Simulation summary

Crystal, Symmetry, System, Functional, Volume [A^3/atom]
hexagonal SnMoS4, "P-6m2, No. 187", -2.4% biaxial strain in the (0001) plane, vdW-DF-C09, 18.8